Formula & Symmetry & System & Functional & Result & experiment \\
\hline
RbPb$_3$O$_3$F$_3$ & R3 & - & r²SCAN+rVV10 & atomic volume 18.5 A^3/atom & - \\
NaSnSe$_2$ & R$\bar{3}$m & - & r²SCAN+rVV10 & magnetization M 0.00 μB/atom & - \\
CsBO2 & Cmc21 & - & DFT-r2SCAN & magnetization M 0.00 μB/atom & - \\
PtZnAs & F$\bar{4}$3m & - & DFT-r2SCAN & width of the hyperbolic energy window 0.00 eV; chroma C* 4; L* 72; colour coordinate a* 4; b* 1; minimum plasma energy over polarizations 6.25 eV & - \\
AgBiSbAs5P8 & Pnma & temperature: 300 & DFT-r2SCAN & relative weight of four-phonon processes in the scattering of heat-conducting phonons at 300 K (r2SCAN Boltzmann transport) 16 %; cutoff MFP giving half of the total lattice thermal conductivity at 300 K by the BTE with the r2SCAN meta-GGA 4.1 nm & - \\
TiSiAs & P4/nmm & - & DFT-r2SCAN & magnetization M 0.00 μB/atom & - \\
Lu$_3$ScPb$_2$Te$_2$ & P3m1 & - & linear response in PBEsol & λ 0.17 & - \\
YBS$_3$ & R32 & - & DFT-HSE06 & theoretical lowest direct bandgap 3.20 eV & - \\
Sr$_2$Zn$_2$Br & P6$_3$/mmc & - & DFT-PBEsol & ρ(300 K) 31.2 micro-ohm cm & - \\
InBr$_2$ (indium(II) bromide) & Pnna & - & r²SCAN+rVV10 & theoretical Kane energy at the minimum direct band gap 0.00 eV & - \\
RbCa(N$_3$)$_2$Br & Cmmm & - & DFT-HSE06 & theoretical lowest direct bandgap 5.06 eV & - \\
LiBiSe2 & Fd-3m & - & DFT-r2SCAN & density 6.37 g cm⁻³; decomposition energy (negative if stable) -14 meV atom⁻¹; cohesive energy per atom 3.05 eV per atom & - \\
V3AuN & Pm-3m & - & DFT-PBEsol & formation energy from the elements -0.70 eV per atom & - \\
PbInI$_5$ & P4/n & - & r²SCAN+rVV10 & electron band mass 1.04 m_e & - \\
3R β-cuprous thiocyanate & - & - & r²SCAN+D4 & density 3.03 g cm⁻³; decomposition energy (negative if stable) 293 meV atom⁻¹ & CuSCN (phase not stated): density = 2843 kg/m³ (298 K) \\
La$_2$TiO$_3$S$_2$ & Cm & - & DFT-r2SCAN & theoretical Kane energy at the minimum direct band gap 0.26 eV & - \\